Calculations on zirconium trialuminide (I4/mmm) (D0₂₃ structure, uniaxial tension along [110], all other stresses relaxed) with DFT (r2SCAN) yield a ρv² of the slowest elastic wave at 15% elongation of 17.0 GPa.

With DFT-LDA, we obtain for Hf0.5Zr0.5O2 + 6.25 at.% Ca (cation basis), orthorhombic Pbca, antipolar, with 3.12% of O sites empty to balance the dopant charge (in-plane lattice fixed to the polar phase's (111) plane at -2% biaxial strain, most stable orientation of this phase, one Hf15Zr15Ca2O62 special quasirandom structure) (remark: not checked against measurements) an energy relative to the polar o-phase (Pca2_1) film of -20.2 meV per formula unit.

Calculations on the reaction MoCp2Cl2* → MoCpCl2* + (Cp)* on Mo(110) precovered with 11.4 H per nm² (1.75 nm² cell) with optB88-vdW//rev-vdW-DF2 (remark: the same calculation in rev-vdW-DF2 missed its lab check on clean surfaces' barriers; an adsorbed state may be short-lived; DFT didn't follow the whole path) yield an activation energy from the adsorbed reactant of 1.32 eV.

With hybrid DFT (HSE06), we obtain for the point defect Y_Zr in ordered Hf0.5Zr0.5O2 (Pc) (polar orthorhombic phase, Hf and Zr in alternate (001) planes, charge 0, spin 1/2, about C1 symmetry, nucleus: O with 2 Hf at 2.08 to 2.12 Å and 1 Zr at 2.21 Å, 2.71 Å from the atom with the most spin) (remark: a lower, rearranged state exists) a p-orbital spin population in the atom's PAW sphere of 0.045 electrons.

Calculations on the point defect Mo_Ti in tetragonal strontium titanate (charge +1, spin 1/2, about C1 symmetry, nucleus: Ti with 6 O at 1.89 to 2.02 Å, 3.92 Å from the atom with the most spin) with PBEsol on HSE06 geometries (remark: not checked against measurements; some of the distortion may be the host's own) yield a ⁴⁷Ti quadrupolar coupling constant of 4.45 MHz.

With r²SCAN+rVV10, we obtain for the ligand transfer O* + PCl3 → O-PCl2* + Cl*, which hands Cl to a top Sn atom (originally bonded to 5 O) on clean SnO2(110) (rutile) (1.29 nm^2 surface supercell) (remark: sensitive to the slab's thickness) a Cl-Sn separation at the saddle point (bond formed in the reaction) of 2.61 Å, a P-O separation at the saddle point (bond formed in the reaction) of 2.36 Å, a P-Cl separation at the saddle point (bond broken in the reaction) of 2.37 Å and a lower bound on the magnitude of the transition-state imaginary frequency of 103 cm-1.

With HSE06 ΔSCF on r²SCAN geometries, we obtain for the Sb_Si–B_Ge center in zinc-blende Si0.5Ge0.5 (F-43m) (an ordered alloy, charge 0, atom: Sb with 1 B at 2.33 Å and 3 Ge at 2.64 Å, part of the defect) (remark: such values missed their lab check, which had only other elements; one k-point can split like atoms by about 0.3 eV) a Sb 3d core-level binding energy shift relative to substitutional Sb on the Si site in charge state +1 of -0.28 eV.

With DFT (r2SCAN), we obtain for the Mg_Si–B_Si center in α-quartz silica (most favourable atomic arrangement for each defect charge) (remark: not checked against measurements) a V_rel (q = -2, E_F = VBM) of 5.1 Å³ and a relaxation volume in charge state -2 with the Fermi level at the conduction band minimum of -24.7 Å³.

Calculations on RuO4 on Si(100)(2×1) with a single NH2 and a single H on each dimer, the NH2 groups aligned on one side of the row (coverage 0.85 per nm², reacted: split into RuO (on Si) and 3 × O (on Si), 3 Ru-O bonds opened) with r²SCAN+rVV10 (remark: not checked against measurements; other products may be lower) yield a ΔE_ads, reactive, from the gas phase (exothermic < 0) of -8.19 eV.

Calculations on a Zn atom (bonded to 4 O; 3.19 Å from the defect) at an O vacancy holding two H (charge +2; as one H on metal and a hydroxyl; the missing O was bonded to 4 Zn; nearest metals Zn at 1.9 Å, Zn at 1.9 Å, Zn at 2.1 Å, Zn at 3.2 Å and Zn at 3.4 Å) in a-In-Zn-O (cation ratio In:Zn = 1:3) with DFT (r2SCAN) (remark: such values missed their lab check; a learned potential made the glass) yield a C_Q(⁶⁷Zn) of -25.0 MHz and an electric field gradient asymmetry parameter of 0.65.

Calculations on Ru on Zr's site in monoclinic ZrO2 (P21/c) (charge +2, spin 1, about C1 symmetry, nucleus: O with 1 Ru at 2.01 Å and 3 Zr at 2.21 to 2.34 Å, 2.01 Å from the atom with the most spin) with r²SCAN on HSE06 geometries (remark: the ground state is unsure) yield a ¹⁷O quadrupolar coupling constant C_Q of -6.42 MHz and a Voronoi spin population of the atom of 0.058 electrons.

Calculations on the product complex of the gas-phase ligand exchange Sb(N(CH3)2)3 + Si2H6 → SbH(N(CH3)2)2 + CH3N(CH3)SiH2SiH3 (spin multiplicity 1) with r²SCAN-D4//ωB97X-D3(BJ) (remark: not checked against measurements) yield an enthalpy at 298 K with respect to the infinitely separated reactants of -49.6 kJ/mol.

Calculations on the SiH3CH3* → CH3* + SiH3* step on Si-terminated C54 TiSi2(111) at an I pre-coverage of 5.9 nm⁻² (cell cross-section 1.36 nm^2) with r²SCAN+rVV10//rev-vdW-DF2 (remark: the same calculation in rev-vdW-DF2 missed its lab check on clean surfaces' barriers; the layer has a lower arrangement that the search missed; DFT didn't follow the whole path) yield an activation energy from the adsorbed reactant of 1.65 eV and a transition-state level on the energy profile, with the gas-phase reactant as zero of 1.37 eV.

With DD-PBE0 on HSE06 geometries, we obtain for Si on Al's site next to Zr on Al's site in wurtzite AlN (P63mc) (charge 0, spin 1, about C1 symmetry, nucleus: N with 1 Si at 1.71 Å, 2 Al at 1.86 to 1.92 Å and 1 Zr at 2.18 Å, 2.18 Å from the atom with the most spin) (remark: the sign means little, as η is near 1) a ¹⁴N nuclear quadrupole coupling constant of -1.12 MHz.

With optB88-vdW//rev-vdW-DF2, we obtain for AlI3 on NiAl(110) with mixed Al/Ni termination and a Me-amd precoverage of 3.0 per nm² (1.64 nm² cell, Me-amd: N,N'-dimethylacetamidinate) (remark: the same calculation in rev-vdW-DF2 missed its lab check on clean surfaces; a pose with a barely broken bond is lower; an adsorbed state may be short-lived; it may split as it lands; the clean surface's cell may differ in width; it binds differently on the clean surface) an adsorption energy relative to that on the clean surface (positive = destabilized) of 1.32 eV.

Calculations on an O atom (bonded to 1 Ga and 2 Zn; 2.89 Å from the defect) at an O vacancy holding two H (charge 0; as two H on metals; the missing O was bonded to 3 Ga; nearest metals Ga at 2.1 Å, Ga at 2.3 Å, Ga at 2.9 Å, Zn at 3.0 Å and Ga at 3.2 Å) in amorphous 1:4:1 indium-gallium-zinc oxide with DFT (r2SCAN) (remark: such values missed their lab check; a learned potential made the glass; includes a lasting rearrangement of the glass) yield a C_Q (e²qQ/h) of ¹⁷O of 4.90 MHz and an electric field gradient asymmetry parameter of 0.72.

With HSE06 on r²SCAN geometries, we obtain for an In atom (bonded to 5 O; 2.71 Å from the defect) at an O vacancy (charge +2; the missing O was bonded to 3 In; nearest metals In at 2.1 Å, In at 2.1 Å, In at 2.7 Å, Zn at 3.0 Å and In at 3.8 Å) in a-In-Zn-O (cation ratio In:Zn = 5:1) (remark: such values missed their lab check, which had only other elements; a learned potential made the glass) a quadrupole coupling constant C_Q of ¹¹⁵In of -339 MHz.

With rev-vdW-DF2, we obtain for the band of the antisymmetric C-H stretch of CH2 bonded to C and Ir (one mode per cell) at the reacting site before the step ZnEt* → Zn* + Et* (earlier: ZnEt2 dissociates at its bond to Et) on pristine Ir(111) (supercell cross-section 1.0 nm²) (remark: not checked against measurements) an I_IR per cell (E ⊥ surface) of 0.0 km/mol.

Calculations on an intermediate of the gas-phase ligand exchange Sc(acac)3 + BH3 → ScH(acac)2 + BH2OC(CH3)(CHC(CH3)(O)) (singlet, with both the old and the new bonds; acac: acetylacetonate) with PBE0-D3(BJ)//ωB97X-D3(BJ) (remark: not checked against measurements) yield an enthalpy at 298 K with respect to the infinitely separated reactants of -95.6 kJ/mol.

Calculations on an O atom (neighbours Ga at 1.83 Å (which has 4 O), Ga at 1.85 Å (4 O), Zn at 1.97 Å (4 O); 3.06 Å from the defect) at an O vacancy (charge +2; the missing O was bonded to 3 Ga; nearest metals Ga at 2.7 Å, Ga at 2.7 Å, Ga at 3.3 Å, Zn at 3.3 Å and Ga at 3.3 Å) in a-Ga-Zn-O (cation ratio Ga:Zn = 2:1) (smeared by 1 eV, energy axis anchored to the peak position measured for ZnO) with r²SCAN with half a core hole (remark: not checked against measurements; a learned potential made the glass) yield an O K-edge σ_abs at peak 1 of 3 of 1.24 Mb, an oxygen K-edge photoabsorption cross section at peak 2 of 3 of 0.51 Mb and an oxygen K-edge X-ray absorption cross section at peak 3 of 3 of 0.49 Mb.

Calculations on the etch step (*N)Si(OH)3 + H2O(g) + H2O(g) → *NH + H2O(g) + Si(OH)4(g) (H2O breaking the last Si-N back bond, with a second H2O as the proton's relay; once the site has reacted with 2 H2O) on a-Si3N4 surface at coverages of 4.3 nm⁻² for NH2 and 4.3 nm⁻² for NH (Si center with bond distances of 1.63, 1.64 and 1.64 Å to O and 1.71 Å to N before reaction, 1.71 Å bond cleaved, 1.16 nm² simulation cell) with r²SCAN+rVV10 (remark: one patch of a glass that a learned potential made; one site of one small amorphous model; the surface is metastable, as it has a lower form) yield a pre-reaction highest occupied energy level of the slab with respect to vacuum of -5.04 eV, a pre-reaction lowest unoccupied energy level of the slab with respect to vacuum of -1.06 eV, a change in the slab's outward dipole per simulation cell on going from the unreacted surface to the saddle point of -0.09 e Å and a charge q on the reacting N at the TS geometry by Hirshfeld partitioning of -0.26 e.

With DFT (PBEsol), we obtain for interstitial F at the Si-terminated NiSi2(111)/Ta-terminated WC-type TaN(0001) coincidence interface (one impurity atom per 0.88 nm², near-coincidence match of 7:12 surface cells, in-plane rotation 10.9°, misfit accommodated by straining TaN -1% and -1%) (remark: the same calculation in r2SCAN missed its lab check; an idealized interface, with no sites tried inside the TaN; the conductor would break within itself first) a change in ideal work of separation per segregant atom, Rice-Wang thermodynamic model, segregant on the NiSi2 fracture surface (negative if embrittling) of -2.15 eV.

Calculations on the point defect Ta_i in C-type lanthanum oxide with DFT (r2SCAN) (remark: the spin is unsure; a lower state may be missing) yield an unpaired electron count at charge +5 of 0.0, an unpaired electron count at charge +4 of 1, an unpaired electron count at charge +3 of 2, an unpaired electron count at charge +2 of 3, an unpaired electron count at charge +1 of 2 and an unpaired electron count at charge 0 of 1.

Calculations on an ordered monolayer of the phosphonic acid C4H11O3P (R-PO(OH)2 → RPO3* + H2, R = butyl) on clean platinum (111) surface (5 molecules/nm², 1 per cell) with rev-vdW-DF2 (remark: not checked against measurements) yield a SAM formation energy per molecule vs the unfunctionalized surface and gas-phase precursor (negative if exothermic) of -0.07 eV, a reaction energy per unit area relative to the uncoated surface and gas-phase molecules (negative = favorable) of -0.4 eV/nm² and a work function of the bare surface of 5.99 eV.

Calculations on an O atom (bonded to 4 In; 2.79 Å from the defect) at interstitial H (charge +1; as a hydroxyl; nearest metals Ga at 2.4 Å, Ga at 2.7 Å, In at 2.8 Å, In at 2.8 Å and In at 2.8 Å) in amorphous In-Ga oxide (In:Ga = 1:1) with LAK on r²SCAN geometries (remark: such values missed their lab check; a learned potential made the glass) yield a C_Q (e²qQ/h) of ¹⁷O of 1.28 MHz.

Calculations on an m-ZrO2 (001) slab in vacuum (P21/c, 6 cation layers) (2×1 cell, bare, 1 La_Zr + 1 H_i per 54 Å² cell, dopants in the second cation layer) with r²SCAN+rVV10 (remark: not checked against measurements) yield a layer-resolved mean bond-vector change on doping, cation layer 1 from the dopant side of 0.19 Å, a layer-resolved mean bond-vector change on doping, cation layer 2 from the dopant side of 0.21 Å, a layer-resolved mean bond-vector change on doping, cation layer 3 from the dopant side of 0.10 Å, a layer-resolved mean bond-vector change on doping, cation layer 4 from the dopant side of 0.04 Å, a layer-resolved mean bond-vector change on doping, cation layer 5 from the dopant side of 0.02 Å and a layer-resolved mean bond-vector change on doping, cation layer 6 from the dopant side of 0.01 Å.

Calculations on interstitial Al at the core of the 90° Shockley partial dislocation with Si core atoms in silicon carbide (F-43m) (Burgers vector 1/6⟨112⟩, line along ⟨110⟩, glide plane (111), core structure: glide set, with the double-period reconstruction, one defect per 12.3 Å of line) with DFT (r2SCAN) yield an Al nearest-neighbour distance at the dislocation core (q = +3) of 1.99 Å, a q_Löwdin(Al) at the dislocation core, defect charge q = +3 of 0.88 e, a lowest-energy site to core center distance (q = +3) of 1.0 Å and an excess Voronoi volume of its most stable site in the clean dislocation core, for charge state +3 of 5.1 %.

Calculations on the reactant complex of the gas-phase abstraction Ru(C2H5)Cp(CO)2 + O → Ru(CH3CH)Cp(CO)2 + OH (triplet) with PBE0-D3(BJ)//ωB97X-D3(BJ) (remark: not checked against measurements) yield an enthalpy at 298 K with respect to the infinitely separated reactants of -34.4 kJ/mol.

Calculations on an O atom (bonded to 2 In and 1 Zn; 3.06 Å from the defect) at an O vacancy with one H 3.4 Å away (charge -1; as H on metal; the missing O was bonded to 3 In and 1 Zn; the metals nearest to the vacant site are Ga at 1.6 Å, In at 1.7 Å, In at 2.4 Å, Zn at 3.0 Å and In at 3.6 Å) in amorphous In-Ga-Zn oxide (In:Ga:Zn = 2:1:1) with DFT (r2SCAN) (remark: not checked against measurements; a learned potential made the glass; metals trap two of the electrons, and in HSE06 such forms are almost never as stable as charge +1; without the cell's charged background, about 0.2 eV higher per unit of positive charge; with the core hole its sign may differ) yield an initial-state O 1s binding energy relative to the average for oxygen in the defect-free film of -0.91 eV and an initial-state ΔBE(O 1s) vs. the same atom without the defect of -0.57 eV.

Calculations on one adsorbed Sn atom on an Ru(10-10) substrate with transition-state theory on r²SCAN+rVV10 with PBEsol's prefactor (remark: this method missed its lab check on barriers; the slab's magnetism may be an artefact) yield a hop frequency per pathway in the easiest direction at 25 °C of 2.2e+07 s⁻¹, a hop frequency per pathway in the easiest direction at 100 °C of 2.4e+08 s⁻¹, a hop frequency per pathway in the easiest direction at 250 °C of 3.6e+09 s⁻¹ and a hop frequency per pathway in the easiest direction at 400 °C of 1.6e+10 s⁻¹.

With ωB97M-V//ωB97X-D3(BJ), we obtain for the gas-phase dissociative ionization e⁻ + AsMe2(NHtBu) → AsMe(NHtBu) + CH3⁺ + 2 e⁻ (remark: not checked against measurements) a minimum energy thermochemically required for the reaction at 0 K of 12.34 eV.

Calculations on the etch step SF6(g) → 2 F (each on 1 Ru) + SF4 (near the surface, with no covalent bond to it) (SF6 breaking its S-F bond) on bare RuO2(110) (1.18 nm² cell) with rev-vdW-DF2//r²SCAN+rVV10 (remark: not checked against measurements; its electronic state is in doubt; r2SCAN+rVV10's magnetism here may be an artefact) yield an adsorption energy before reaction (negative if bound) of -0.39 eV and an energy change from the separated reactants to the product of -1.93 eV.